{"formula": "Ca₁₁Ga₇", "sg": "Fm3̄m", "xc": "r2SCAN", "Bader volume averaged over Ca sites [Å^3]": 18.1, "Bader volume averaged over Ga sites [Å^3]": 45.1}
{"formula": "tantalum(IV) oxide (TaO₂)", "sg": "I4₁/a", "xc": "r2SCAN", "Bader volume averaged over Ta sites [Å^3]": 10.3, "Bader volume averaged over O sites [Å^3]": 12.3}
{"formula": "In₂La₄Ru", "sg": "P2₁/m", "xc": "r2SCAN", "Bader volume averaged over La sites [Å^3]": 27.8, "Bader volume averaged over Ru sites [Å^3]": 28.0, "Bader volume averaged over In sites [Å^3]": 38.4}
{"formula": "CoPd2Pt", "sg": "P4mm", "xc": "r2SCAN", "Bader volume averaged over Co sites [Å^3]": 10.1, "Bader volume averaged over Pd sites [Å^3]": 15.0, "Bader volume averaged over Pt sites [Å^3]": 16.4}
{"formula": "CaIr₂ScZr", "sg": "I4̄m2", "xc": "r2SCAN", "Bader volume averaged over Ca sites [Å^3]": 14.7, "Bader volume averaged over Sc sites [Å^3]": 11.4, "Bader volume averaged over Zr sites [Å^3]": 16.2, "Bader volume averaged over Ir sites [Å^3]": 33.8}
{"formula": "C₉H₁₅N₅O₃", "sg": "P1̄", "xc": "r2SCAN+rVV10", "Bader volume averaged over C sites [Å^3]": 7.2, "Bader volume averaged over H sites [Å^3]": 5.0, "Bader volume averaged over O sites [Å^3]": 16.5, "Bader volume averaged over N sites [Å^3]": 12.7}
{"formula": "LaAu2Al4Si", "sg": "P4/nmm", "xc": "r2SCAN", "Bader volume averaged over La sites [Å^3]": 21.9, "Bader volume averaged over Au sites [Å^3]": 35.2, "Bader volume averaged over Al sites [Å^3]": 8.3, "Bader volume averaged over Si sites [Å^3]": 27.8}
{"formula": "BaTe3O8", "sg": "C2/c", "xc": "r2SCAN", "Bader volume averaged over Ba sites [Å^3]": 24.3, "Bader volume averaged over Te sites [Å^3]": 15.6, "Bader volume averaged over O sites [Å^3]": 15.0}
{"formula": "C₆H₆O₅S", "sg": "P2₁/c", "xc": "r2SCAN+rVV10", "Bader volume averaged over C sites [Å^3]": 9.5, "Bader volume averaged over H sites [Å^3]": 4.3, "Bader volume averaged over O sites [Å^3]": 16.8, "Bader volume averaged over S sites [Å^3]": 14.3}
{"formula": "NiPd", "sg": "R3̄m", "xc": "r2SCAN", "Bader volume averaged over Ni sites [Å^3]": 11.4, "Bader volume averaged over Pd sites [Å^3]": 14.9}
{"formula": "Cu₃PdY₃", "sg": "Imm2", "xc": "r2SCAN", "Bader volume averaged over Y sites [Å^3]": 17.2, "Bader volume averaged over Pd sites [Å^3]": 24.6, "Bader volume averaged over Cu sites [Å^3]": 23.1}
{"formula": "ordered Zr₁.₅Ti₀.₅Pd", "sg": "Cmmm", "xc": "r2SCAN", "Bader volume averaged over Zr sites [Å^3]": 16.8, "Bader volume averaged over Ti sites [Å^3]": 15.7, "Bader volume averaged over Pd sites [Å^3]": 24.6}
{"formula": "Ac₃AgS₇Si", "sg": "P6₃", "xc": "r2SCAN", "Bader volume averaged over Ag sites [Å^3]": 18.5, "Bader volume averaged over Ac sites [Å^3]": 24.3, "Bader volume averaged over Si sites [Å^3]": 5.5, "Bader volume averaged over S sites [Å^3]": 29.0}
{"formula": "Pt₂RhSe₆", "sg": "C2/m", "xc": "r2SCAN+rVV10", "Bader volume averaged over Pt sites [Å^3]": 17.9, "Bader volume averaged over Rh sites [Å^3]": 15.5, "Bader volume averaged over Se sites [Å^3]": 21.6}
{"formula": "CoO₈PbSe₂", "sg": "C2/m", "xc": "r2SCAN+U", "Bader volume averaged over Pb sites [Å^3]": 22.2, "Bader volume averaged over Co sites [Å^3]": 9.2, "Bader volume averaged over Se sites [Å^3]": 8.4, "Bader volume averaged over O sites [Å^3]": 15.3}
{"formula": "Co₅MnSc₆", "sg": "Immm", "xc": "r2SCAN", "Bader volume averaged over Sc sites [Å^3]": 11.0, "Bader volume averaged over Mn sites [Å^3]": 20.6, "Bader volume averaged over Co sites [Å^3]": 21.2}